Calculated properties

The (11-20) surface of YbHgSn (P63mc) (7.2 Å thick film) was studied in PBEsol, where its computed bandgap energy equals 0.00 eV.
A neutral Ga-on-P antisite (next to 2 Ga and 2 In) in InGa6P2As5 (Cm) (28-atom cell, from the pure elements) was studied in mBEEF (remark: doubtful: it includes the strain energy of another functional's geometry), where its defect formation energy equals 2.36 eV.